Calculated properties

[r2SCAN+rVV10] substrate-free ZrO2 film 2 cation layers thick, cut parallel to the (100) plane of the non-polar Pbcn crystal, bare slab, Miller indices for a 5.0 × 5.6 × 5.2 Å cell (remark: not checked against measurements; the Pbcn crystal isn't quite a minimum; the film left that phase as it relaxed, and what it became depends on the search): mean Bader charge of the cations in cation layer 1, counted inward from the surface and averaged over the two faces = 2.62 e
[r2SCAN+rVV10] substrate-free HfO2 film 6 cation layers thick, cut parallel to the (001) plane of the tetragonal P42/nmc crystal, indexed with a = 3.6 Å, b = 3.6 Å, c = 5.2 Å, coverage of 4 H2O per 25 Å² on each surface (remark: not checked against measurements; the film left that phase as it relaxed, and what it became depends on the search; some molecules are loosely bound and turn easily; sensitive to the arrangement of H): average net cation charge from Bader analysis in cation layer 1, counted from the termination with the higher vacuum level = 2.68 e, average net cation charge from Bader analysis in cation layer 2, counted from the termination with the higher vacuum level = 2.66 e, average net cation charge from Bader analysis in cation layer 3, counted from the termination with the higher vacuum level = 2.66 e, average net cation charge from Bader analysis in cation layer 4, counted from the termination with the higher vacuum level = 2.66 e, average net cation charge from Bader analysis in cation layer 5, counted from the termination with the higher vacuum level = 2.66 e, average net cation charge from Bader analysis in cation layer 6, counted from the termination with the higher vacuum level = 2.68 e
[r2SCAN+rVV10] free-standing (110) slab of monoclinic (P21/c) Hf0.5Zr0.5O2 with 8 cation layers, interleaved Hf and Zr planes, each face modified by 2 replacement(s) of one O with 2 F per 38 Å² cell (remark: not checked against measurements): average net cation charge from Bader analysis in cation layer 1, counted from the termination with the higher vacuum level = 2.70 e, average net cation charge from Bader analysis in cation layer 2, counted from the termination with the higher vacuum level = 2.68 e, average net cation charge from Bader analysis in cation layer 3, counted from the termination with the higher vacuum level = 2.67 e, average net cation charge from Bader analysis in cation layer 4, counted from the termination with the higher vacuum level = 2.66 e, average net cation charge from Bader analysis in cation layer 5, counted from the termination with the higher vacuum level = 2.66 e, average net cation charge from Bader analysis in cation layer 6, counted from the termination with the higher vacuum level = 2.67 e